Computed values

1. vitreous TiSi2O6, reaction Ti-O + H2O → Ti-OH + H-O of one molecule with one Ti-O bond, one bond selected for low TS and product energies, r = 2.18 Å, CN(attacked Ti) = 6 O, CN(leaving O) = 3 Ti, angles to the bond at the leaving atom 92° and 98°: r²SCAN+rVV10 (remark: a learned potential made the glass) theoretical E_LUMO − E_HOMO at Γ for the starting cell without the molecule 3.71 eV, theoretical zone-center band gap of the supercell with the intact molecule next to the reaction site 3.56 eV, theoretical HOMO–LUMO gap of the transition-state cell at Γ 3.91 eV, theoretical cell bandgap at the Γ point after the reaction 3.81 eV
2. vitreous Al2O3, reaction Al-O + CH3OH → Al-OCH3 + H-O of one molecule with one Al-O bond, attack on the Al of an AlO5 unit at one 2.08 Å bond chosen for a low saddle point, leaving O shared by 3 Al at 88° and 125° to that bond: PBE0-D3(BJ) on r²SCAN+rVV10 geometries (remark: a learned potential made the glass) theoretical E_LUMO − E_HOMO at Γ for the starting cell without the molecule 6.23 eV, theoretical zone-center band gap of the supercell with the intact molecule next to the reaction site 6.42 eV